Calculated properties

At the DFT-PBE level, GeSi2O6 [C2] (uniaxial strain ε = -1% along [001]) shows a V/N of 13.6 Å3/atom. At the GW (G0W0@LDA) level, Cd2MgTe3 [P3m1] (+2% isotropic strain within the (0001) plane) shows a computed smallest direct gap of 1.603 eV. According to DFT-r2SCAN, an ultrathin sheet of PtHfS2Se2 has an IP of 5.85 eV. According to DFT-PBEsol, Ga3Sc2YN6 [C2] (biaxially strained by +1.5% in the (010) plane, cell otherwise fixed) has a conduction-band effective mass of 0.47 m_e. According to vdW-DF, Cu3BrI2 [Cm] (Cm ordered phase) has an E_f of -0.48 eV per atom. According to HSE06+D3(BJ), an ultrathin sheet of AsSbSTe2 (under an in-plane biaxial strain of +0.8%) (remark: doubtful) has an IP of 6.05 eV. According to WC, Al2GaInN4 [Pm] (biaxially strained by +2% in the (001) plane, cell otherwise fixed) has a hole effective mass m_h* harmonically averaged over directions of 0.495 m_e. At the DFT-PBEsol level, Sr2HfTiO6 [P4/mmm] (+2% uniaxial strain along [100], other dimensions held) shows a hole effective mass m_h* harmonically averaged over directions of 1.256 m_e, an E_strain of 4.657 meV/atom and a longitudinal stress in uniaxial tension (+) or compression (−) of 6.103 GPa. According to DFT-PBEsol, Fe4HfSc [F-43m] (-3% isotropic strain within the (110) plane) has a computed band-gap energy of 0.00 eV. At the PET-OMAD-S (machine-learned potential) level, MoPt2-type Ni2V (uniaxial strain ε = +2% along [100]) shows a lowest Γ-point phonon frequency excluding acoustic modes (imaginary reported as negative) of 187.2 cm^-1. At the MACE-MPA-0 (machine-learned potential) level, ZrAl2PbO6 [R32] shows an E_f of -2.67 eV per atom. At the revTPSS level, Al2GaCaAs [P3m1] (uniaxial strain ε = -1% along [0001]) shows a near-Fermi-level density of states (DOS, window half-width ≈ 0.2 eV) of 0.220 states/eV per atom. At the DFT-PBE level, AlGaIn2P4 [Pm] shows a V/N of 23.6 Å3/atom. At the DFT-PBEsol level, NbZrN2 [P4/mmm] (uniaxial strain ε = +2% along [001]) shows a near-Fermi-level density of states (DOS, window half-width ≈ 0.2 eV) of 0.432 states/eV per atom, an E_strain of 7.183 meV/atom and a longitudinal stress in uniaxial tension (+) or compression (−) of 10.87 GPa. According to DFT-PBEsol, VHf3O8 [P-4m2] (under an applied pressure of 6 GPa) has a V/N of 10.1 Å3/atom. According to PBE+U, TlFeZrF7 [Cmcm] has a largest atomic spin magnetic moment of 3.800 Bohr magnetons. According to TPSS, NiCo2Mn [Pmma] (uniaxial strain ε = +2% along [010]) has a near-Fermi-level density of states (DOS, window half-width ≈ 0.2 eV) of 1.131 states/eV per atom, a degree of spin polarisation around E_F of -28.01 % and a largest atomic spin magnetic moment of 3.115 Bohr magnetons. At the DFT-r2SCAN level, SnAgSc [P-62m] shows a near-Fermi-level density of states (DOS, window half-width ≈ 0.2 eV) of 0.189 states/eV per atom. According to PET-MAD-S 1.6 (machine-learned potential), Al3Cd [P-6m2] has a V/N of 17.6 Å3/atom. According to DFT-PBEsol, an ultrathin sheet of ReMoSe4 has a mean distance to the closest neighbouring atom of 2.502 Å, a thickness t measured between outermost atomic centres of 3.585 Å, a lattice constant a of 3.184 Å, a lattice constant b of 5.680 Å and an average nearest-neighbor distance at the 3-coordinate Se site of 2.523 Å. According to DFT-PBEsol, wurtzite SiGe [P63mc] has a modulus of rigidity (Hill average) of 55.95 GPa, a Hill-averaged Young's modulus of 136.7 GPa, a structural energy difference relative to the Cm form of 21.60 meV/atom, a ν (Hill average) of 0.222 and an empirical Vickers hardness estimate of 8.448 GPa. At the DFT-r2SCAN level, Al2Cu5Pt [R-3m] (under an applied pressure of 2 GPa) shows a V/N of 12.4 Å3/atom. According to DFT (LDA), ZnMgO2 [P-4m2] has a V/N of 11.3 Å3/atom. At the DFT-PBEsol level, Cu2SrN2 [P2/m] (-1.5% isotropic strain within the (010) plane) shows a lattice constant a of 3.995 Å, a lattice constant b of 3.338 Å, a c-axis length of 5.310 Å, a density of 6.021 g/cc, a mean distance to the closest neighbouring atom of 2.022 Å and a shortest N–neighbor distance in the first coordination shell of 1.826 Å.